Simulation summary

Formula	Theory	Effective mass of electrons [m_e]
double perovskite NbLuBa<sub>2</sub>O<sub>6</sub>	r2SCAN	0.76